[PBEsol] V_O defect in a stack of m-HfO2(010) sandwiched between TiN(001) electrodes, with added O at an areal density of 3.7 nm⁻², at interface 2, 2.0 Å away from the last atomic plane of the electrode, bonded to 2×Hf and 1×Ti, 9.4×10¹³ cm⁻² (remark: one site in one model; the defect moves or rebonds away from this site; includes another atom's leaving its site): ΔN_Bader of the electrode due to the defect (positive for electrons gained) = 1.04